{"formula": "amorphous indium-zinc oxide (1:1 In:Zn)", "case": "Zn atom (neighbours O at 1.98, 2.00, 2.01, 2.08 and 2.47 Å; H at 1.70 Å; nearest metal Zn at 2.89 Å; 1.7 Å from the defect) at interstitial H (charge 0; as H on metal; nearest metals Zn at 1.7 Å, In at 2.1 Å, In at 2.4 Å, In at 3.0 Å and In at 3.3 Å)", "xc": "HSE06 on r2SCAN geometries", "remark": "a learned potential made the glass; the structure isn't a minimum in HSE06; the isotropic part lacks core polarization; this form is never the stable one in HSE06", "isotropic ⁶⁷Zn hyperfine coupling [MHz]": -72.1, "principal ⁶⁷Zn hyperfine value (smallest in size) [MHz]": -56.6, "principal ⁶⁷Zn hyperfine value (middle in size) [MHz]": -67.2, "principal ⁶⁷Zn hyperfine value (largest in size) [MHz]": -92.4}
{"formula": "amorphous In-Ga-Zn oxide (In:Ga:Zn = 1:1:4)", "case": "Zn atom (neighbours O at 1.94, 1.96, 1.96 and 2.03 Å; nearest metal Zn at 2.64 Å; 3.41 Å from the defect) at an O vacancy (charge +1; the missing O was bonded to 1 Ga and 2 Zn; nearest metals Ga at 1.7 Å, Zn at 1.9 Å, Zn at 2.8 Å, Ga at 3.3 Å and Zn at 3.4 Å)", "xc": "r2SCAN meta-GGA", "remark": "not checked against measurements; a learned potential made the glass; the isotropic part lacks core polarization; this form is never the stable one in HSE06", "isotropic ⁶⁷Zn hyperfine coupling [MHz]": -9.3, "principal ⁶⁷Zn hyperfine value (smallest in size) [MHz]": -9.2, "principal ⁶⁷Zn hyperfine value (middle in size) [MHz]": -9.3, "principal ⁶⁷Zn hyperfine value (largest in size) [MHz]": -9.5}